Simulation summary

DyBa$_{2}$TlS$_{5}$ in Cmc2$_{1}$
functional: r2SCAN+rVV10
m$_{h}$* along b: 1.7 m_e
m$_{h}$* along a: 3.0 m_e
c-axis hole effective mass: 3.0 m_e